Calculated properties

[HSE06 on r²SCAN geometries] InGaZnO4 (R3m) containing 1.4×10²¹ cm⁻³ of Re_In defects (11.1% of In sites), host crystal with unmixed Ga and Zn layers at its undoped r2SCAN lattice constants, regularly spaced neutral dopants, without spin-orbit effects (remark: not checked against measurements): Fermi level position above the conduction band edge of the undoped host in the rigid-band approximation (RBA) at the same electron count = 1.329 eV, rigid-band density of states at the Fermi level of the undoped host at the same electron concentration = 2e+21 per eV per cm³
[r²SCAN on r²SCAN+rVV10 geometries] amorphous HfO2 surface at a coverage of 6.7 F atoms per nm², C atom (bonded to O and 2 C, and to O of the surface) of intact adsorbed hexafluoroacetylacetone (enol), areal coverage of 0.84 per square nanometer (remark: one small patch, and a learned potential made the glass; the surface is metastable, as it has a lower form; a bond of the surface opens): ground-state Bader charge of C = 1.15 e, atoms-in-molecules (AIM) charge on C with the core vacancy present and its charge counted = 0.02 e, Bader electrons gained by the adsorbate upon core-hole creation (overestimates the charge transfer) = 0.61
[DFT-LDA] Pca2₁ HfO2 with 12.5% La on cation sites and 6.25% F on anion sites, zero stress, single Hf28La4O60F4 SQS, single domain, axis 1 ∥ long axis, axis 3 ∥ P (fluorite reference) (remark: not checked against measurements): elastic stiffness coefficient c11 (Voigt notation) = 365 GPa, elastic stiffness coefficient c22 (Voigt notation) = 361 GPa, elastic stiffness coefficient c33 (Voigt notation) = 374 GPa, elastic stiffness coefficient c23 (Voigt notation) = 145 GPa, elastic stiffness coefficient c13 (Voigt notation) = 135 GPa, elastic stiffness coefficient c12 (Voigt notation) = 151 GPa
[GGA-PBEsol] Sn diffusion along the Σ3 (111)[1-10] symmetric tilt grain boundary in fcc Rh (remark: the same calculation in r2SCAN missed its lab check): energy barrier for migration along [1-10] of the pair formed by Sn on a Rh site and a Rh vacancy = 1.88 eV, energy barrier for migration along [11-2] of the pair formed by Sn on a Rh site and a Rh vacancy = 1.88 eV
[r²SCAN] TiO2 (space group P42/mnm), rutile-type structure, in shear on (110) along [001], other stresses relaxed (remark: past the first instability in r2SCAN): true shear stress τ at γ = 24.5% = 23.2 GPa, true shear stress τ at γ = 26.2% = 22.7 GPa, true shear stress τ at γ = 28% = 21.6 GPa
[r²SCAN on r²SCAN+rVV10 geometries] clean GaN(10-10), intact adsorbed BF3, areal coverage of 1.01 per square nanometer (remark: partly dissociated, with a bond stretched by over 18%): vacuum level (VL) shift due to the adsorbate, referenced to the adsorbate-free surface = 0.88 eV
[ωB97X-D3(BJ)] gaseous LaCl2(OtBu)⁺, doublet, cation of: (tert-butoxo)dichlorolanthanum: La–Cl interatomic distance (central atom to ligand) = 2.530 Å, La–O distance = 2.395 Å, θ(Cl–La–Cl) = 112 °, minimum bond angle θ(Cl–La–O) = 95 °, largest Cl–La–O bond angle = 100 °
[r²SCAN+rVV10] amorphous Al2O3 surface with 7.2 OH groups per nm², band of the O-H stretch of hydrogen-bonded OH bonded to two Al (the lower in wavenumber of 2 such; one mode per cell) at the reacting site after the step O-H* + HfCl4 → O-HfCl3* + HCl, A_cell = 1.1 nm² (remark: not checked against measurements; one small patch, and a learned potential made the glass; other bonds also changed, which the equation doesn't show; the product may have lower forms): infrared intensity I_⊥ (per cell, field perpendicular to the surface plane) = 0.2 km/mol
[r²SCAN] amorphous In-Zn oxide (In:Zn = 1:1), Zn atom (bonded to 4 O; 3.85 Å from the defect) at an O vacancy (charge +2; the missing O was bonded to 4 In; nearest metals In at 2.6 Å, In at 2.7 Å, In at 2.7 Å, In at 2.8 Å and Zn at 3.4 Å) (remark: such values missed their lab check; a learned potential made the glass; includes a lasting rearrangement of the glass): ⁶⁷Zn quadrupolar coupling constant C_Q = 23.8 MHz, asymmetry η_Q of the quadrupole coupling tensor = 0.79
[RPBE//r²SCAN+rVV10] fluorinated monoclinic HfO2(-111), with 18.3 F per nm², reaction HfCl3* + F* + HCl(g) → HfCl4* + HF(g) at a top Hf atom (originally bonded to 6 F; already out on the surface, 6.3 Å from its lattice site), in a rebuilt form of the surface, 1.31 nm² cell (remark: not checked against measurements; a state may be metastable; includes a rearrangement of the surface; the surface has many rebuilt forms, and lower ones may exist; the surface is metastable, as it has a lower form): reaction energy for uptake of the ligand = 1.39 eV
[r²SCAN] amorphous Ga-Zn oxide (Ga:Zn = 1:2), O atom (bonded to 2 Ga and 2 Zn at 1.89 to 2.20 Å), defect-free, quenched sample 5 (remark: such values missed their lab check; a learned potential made the glass): ¹⁷O QCC (C_Q) = 2.03 MHz, asymmetry η_Q of the quadrupole coupling tensor = 0.87
[harmonic transition-state theory on rev-vdW-DF2] SiH2Cl2(ads) → SiH2Cl(ads) + Cl(ads) on Si-terminated tetragonal WSi2(112), CH3-precovered at 4.8 nm⁻², lateral cell area: 1.24 nm² (remark: this method missed its lab check on clean surfaces' barriers; the barrier may be too high, as the path starts above the reactants' lowest state; the layer rearranges into a higher form than its reference, and a lower one may exist): log10 of the forward rate constant in s⁻¹ at 200 °C = -4.6, log10 of the forward rate constant in s⁻¹ at 300 °C = -1.7, log10 of the forward rate constant in s⁻¹ at 400 °C = 0.3, log10 of the reactive sticking coefficient at 300 °C, neglecting site blocking by the layer = -15.7
[binary-encounter-Bethe (BEB) theory on G0W0 levels//ωB97X-D3(BJ)] gaseous VEt3(OH), name: triethyl(hydroxo)vanadium (remark: not checked against measurements): total electron-impact ionization cross section at 50 eV = 24.1 Å², total electron-impact ionization cross section at 70 eV = 25.5 Å², total electron-impact ionization cross section at 100 eV = 24.8 Å², total electron-impact ionization cross section at 200 eV = 19.8 Å², total electron-impact ionization cross section at 500 eV = 11.7 Å², total electron-impact ionization cross section at 1000 eV = 7.11 Å²
[rev-vdW-DF2] bare InAs(110), band of the symmetric N-C stretch of CH3 bonded to N (one mode per cell) at the reacting site after the step SiMe3(NMe2) → SiMe3* + NMe2*, A_cell = 1.6 nm² (remark: the product may have lower forms): harmonic wavenumber = 934 cm^-1
[RPBE//rev-vdW-DF2] surface reaction SiH2I2* → SiH2I* + I* over CoSi(100) (Co/Si termination) at an iPr-amd coverage of 1.3 per nm², 1.56 nm² cell, iPr-amd: N,N'-diisopropylacetamidinate: activation energy (E_a) relative to the adsorbed reactant state = 0.59 eV, reverse activation energy relative to the separately adsorbed products = 1.53 eV, apparent activation energy relative to the gas-phase reactant = 0.38 eV
[HSE06 ΔSCF on r²SCAN geometries] AlN, Be_Al–Ti_Al, charge 0, atom: Be with 4 N at 1.80 to 1.93 Å, part of the defect (remark: such values missed their lab check, which had only other elements): Be 1s core-level shift with respect to Be_Al in the -1 charge state = 0.69 eV
[ωB97M-V//ωB97X-D3(BJ)] the gas-phase protolysis Rh(OH)2Cl + H2O → Rh(OH)3 + HCl (remark: this method missed its lab check on activation energies; the saddle lies below the separated products): ΔH‡(298 K) relative to separated reactants on the singlet surface = 48.5 kJ/mol
[DD-PBE0 on HSE06 geometries] wurtzite ZnO (space group P63mc), Rh on Zn's site, charge +1, spin 1, about C3v symmetry, nucleus: Zn with 4 O at 1.96 to 1.97 Å, 3.34 Å from the atom with the most spin, mean of 6 alike: C_Q(⁶⁷Zn) = 6.20 MHz, net unpaired spin inside the atomic Voronoi polyhedron = 0.007 electrons
[ωB97M-V//ωB97X-D3(BJ)] gaseous NiF(iPr-amd), name: (N,N'-diisopropylacetamidinato)fluoronickel: energy of the relaxed anion relative to the anion at the neutral geometry = -0.22 eV
[r²SCAN with a full core hole] amorphous Ga-Zn oxide (Ga:Zn = 1:1), O atom (of those within 4 Å) whose 1s level changes most at an O vacancy (charge 0) (remark: such values missed their lab check; a learned potential made the glass; some sites include a lasting rearrangement of the glass): edge-onset shift of the O K-edge X-ray absorption, same atom with versus without the defect, mean over 4 sites bonded to 3 Ga = -0.49 eV, O K-edge onset shift relative to the same atom without the defect, averaged over the 6 sites bonded to 1 Ga and 2 Zn = -0.36 eV, O K-edge onset shift relative to the same atom without the defect, averaged over the 5 sites bonded to 1 Ga and 3 Zn = 0.17 eV, O K-edge XAS center-of-mass shift vs. the same atom with no defect (avg. of 32 sites) = 0.04 eV, ΔE_centroid (O K-edge XAS, same atom with defect minus without, min over 32 sites) = -0.48 eV, maximum signed shift among 32 sites of the O K-edge NEXAFS centroid from that of the same atom in the defect-free cell = 0.56 eV
[ωB97M-V//ωB97X-D3(BJ)] exit-channel complex of the protolysis HfH3(CH3O)(g) + H2(g) → HfH4(g) + CH3OH(g), spin multiplicity 1 (remark: not checked against measurements): relative enthalpy ΔH at 298 K (isolated reactants taken as zero) = 131.9 kJ/mol
[r²SCAN] interstitial boron at the (110) twin boundary in NiSi (MnP structure type), A = 0.68 nm² per solute (remark: not checked against measurements): E_seg at the most stable site, relative to a bulk NiSi interstitial site (negative = bound) = -0.56 eV
[HSE06 on r²SCAN geometries] F-43m CdTe host with copper incorporated at 6.25% of the cadmium lattice positions (9.0×10²⁰ cm⁻³), periodically arranged neutral impurities, cell dimensions from r2SCAN+rVV10 for the undoped crystal, no spin-orbit interaction (remark: not checked against measurements; unreliable, as the coarse k-mesh may polarize the carriers falsely): valence-band-edge spin splitting ΔE_v (minority − majority) = 0.156 eV, CB edge exchange splitting (minority spin minus majority spin) = 0.005 eV
[rev-vdW-DF2 on r²SCAN+rVV10 geometries] one Mo atom on free-standing pristine monolayer 1T-PtSe2 (remark: the same calculation in r2SCAN+rVV10 missed its lab check; may not be converged; at its deepest site the atom has taken the place of one Pt, which it pushed off): E_ads at the most favorable site, referenced to the isolated atom, positive for binding = 4.54 eV
[transition-state theory with Eckart tunneling on r²SCAN-D4//ωB97X-D3(BJ)] gas-phase abstraction Pt(CH3)2(cod) + O → Pt(CH2)(CH3)(cod) + OH, cod: 1,5-cyclooctadiene (remark: not checked against measurements): log₁₀[k_∞(100 °C)/(cm³ molec⁻¹ s⁻¹)] = -9.2, log₁₀[k_∞(200 °C)/(cm³ molec⁻¹ s⁻¹)] = -9.2, log₁₀[k_∞(300 °C)/(cm³ molec⁻¹ s⁻¹)] = -9.2, log₁₀[k_∞(400 °C)/(cm³ molec⁻¹ s⁻¹)] = -9.2
[r²SCAN] amorphous Ga-Zn oxide (Ga:Zn = 2:1), O atom (bonded to 2 Ga and 1 Zn at 1.80 to 1.97 Å), defect-free, quenched sample 4 (remark: such values missed their lab check; a learned potential made the glass): ¹⁷O QCC (C_Q) = 5.23 MHz, asymmetry η_Q of the quadrupole coupling tensor = 0.41
[rev-vdW-DF2] NH2NH on MeCp-covered Ir(211) (MeCp coverage 1.6 nm⁻²), lateral cell area: 1.82 nm²: net Bader charge of the adsorbate = -0.16 e, adsorbate-induced work function change = -0.25 eV, upper end of the adsorbate's harmonic vibrational spectrum = 3373 cm^-1
[r²SCAN] ScAl (space group Pm-3m), K migration by the vacancy mechanism, on Sc's site, paired with a vacancy of Sc: QTAIM (Bader) net atomic charge of K at the saddle point = 0.53 e, local magnetic moment on K in the transition state = 0 μ_B, defect relaxation volume in the saddle-point configuration = 14.5 Å³, nearest potassium-aluminum distance at the transition state = 3.00 Å, nearest potassium-scandium distance at the transition state = 3.13 Å
[optB88-vdW//rev-vdW-DF2] Ru(dmbd)(CO)3 adsorbed on Al-terminated RuAl(100) precovered with 16.1 H per nm², 1.61 nm² cell, dmbd: 2,3-dimethylbutadiene (remark: the same calculation in rev-vdW-DF2 missed its lab check on clean surfaces): adsorption energy (negative values indicate binding) = -2.48 eV, change in adsorbate binding energy from the clean surface (positive = weakened, negative = strengthened) = -1.04 eV
[LAK on r²SCAN geometries] amorphous In-Ga-Zn oxide (In:Ga:Zn = 1:4:1), O atom (bonded to 1 In, 2 Ga and 1 Zn; 3.68 Å from the defect) at an O vacancy (charge +2; the missing O was bonded to 2 Ga and 1 Zn; nearest metals Ga at 2.0 Å, Ga at 2.3 Å, Ga at 2.6 Å, Zn at 2.7 Å and In at 3.4 Å) (remark: such values missed their lab check; a learned potential made the glass; includes a lasting rearrangement of the glass): ¹⁷O QCC (C_Q) = -2.16 MHz
[r²SCAN+rVV10//rev-vdW-DF2] CO decomposition (CO* → C* + O*) on Si-terminated NiSi2(111) predosed with 15.6 Si per nm², lateral cell area: 1.15 nm² (remark: the same calculation in rev-vdW-DF2 missed its lab check on clean surfaces' barriers; the surface itself rearranges; an adsorbed state may be short-lived; the barrier may be too high, as the path starts above the reactants' lowest state): reverse activation energy relative to the separately adsorbed products = 1.33 eV
[r²SCAN] amorphous InGaZnO4, Ga atom (bonded to 4 O; 2.93 Å from the defect) at an O vacancy holding one H (charge -1; as H on metal; the missing O was bonded to 1 In, 1 Ga and 1 Zn; nearest metals Zn at 1.7 Å, In at 1.9 Å, Ga at 2.3 Å, Ga at 2.6 Å and Ga at 3.1 Å) (remark: such values missed their lab check; a learned potential made the glass; it may ionize in a larger cell; metals trap two of the electrons, and in HSE06 such forms are almost never as stable as charge +1): C_Q(⁷¹Ga) = -21.1 MHz, asymmetry η_Q of the quadrupole coupling tensor = 0.65